| Compound | Space group | Case | Method | Remark | Result | expt. |
|---|---|---|---|---|---|---|
| ScB$_3$O$_6$ | C2, no. 5 | - | PBE | - | mass density 2.417 g cm⁻³; mean nearest-neighbour distance 1.445 Å; cell length a 6.101 Å; lattice constant b 5.984 Å; conventional unit cell angle β 92.80 deg; ⟨d$_{NN}$⟩ (Sc site, 6-fold coordination) 2.179 Å | - |
| MnGeN$_2$ | P3m1, no. 156 | under biaxial strain of +2% in the (0001) plane | PBE | not the ground state | cell length a 3.105 Å; unit cell dimension c 5.595 Å; mass density 5.532 g cm⁻³; mean nearest-neighbour distance 1.924 Å; shortest N–X distance (X in the first shell) 1.896 Å; maximum first-shell bond length around nitrogen 2.148 Å | unstrained MnGeN2 (MgGeN2 type, orthorhombic, Pna21): density 5.15 g/cm³ (hydrostatic displacement in CCl4) |
| Pt$_2$Ni$_2$GeSi$_3$ | Pm, no. 6 | - | WC | - | volume per atom 13.9 Å³/atom | - |
| tetragonal Sr$_3$Ru$_2$O$_7$ | - | -3% axial strain in the [110] direction | PBEsol | - | mean density of states in a window of roughly ±0.4 eV centred on E$_F$ 0.546 states/eV per atom; spin polarization near the Fermi level 1.79 %; uniaxial normal stress (compression negative) -3.427 GPa | - |
| In$_3$GaN$_2$As$_2$ | P$\bar{4}$m2, no. 115 | - | PET-OMAD-S (machine-learned potential) | without LO-TO splitting | highest Γ-point phonon frequency 455 cm^-1 | - |
| SnPbGe$_2$Si$_{16}$ | Pm, no. 6 | - | PBE | - | cell length a 6.831 Å; lattice constant b 4.003 Å; unit cell dimension c 16.41 Å; mass density 3.438 g cm⁻³; mean nearest-neighbour distance 2.392 Å; conventional unit cell angle β 97.70 deg | - |
| Pd$_5$CoGe$_3$ | Amm2, no. 38 | - | BLYP | - | calculated E$_{gap}$ 0.00 eV | - |
| CuNi$_2$AuSn$_2$ | P$\bar{3}$m1, no. 164 | - | PBE | - | mass density 10.78 g cm⁻³; mean nearest-neighbour distance 2.639 Å; cell length a 4.487 Å; unit cell dimension c 5.437 Å; ⟨d$_{NN}$⟩ (Ni site, 11-fold coordination) 2.799 Å | - |
| HfSi$_2$O$_6$ | C222, no. 21 | sheared by +3.6% between the [100] and [010] axes | PBE | - | E$_{strain}$ 1.890 meV atom⁻¹; shear component of the stress tensor 1.000 GPa | - |
| Li3Al2NiO6 | C2/m | - | PBEsol | - | ΔH$_f$ -2.34 eV atom⁻¹ | - |
| ScTaO4 | Cmmm | - | LDA | - | m$_h$* (harmonic average over directions) 2.079 mₑ | - |
| LaMnAsO | P4/nmm, no. 129 | at 4 gigapascals | PET-OMat-S (machine-learned potential) | doubtful: it relaxed to a cell whose proportions differ from the given one's by over 8% | volume per atom 16.5 Å³/atom | - |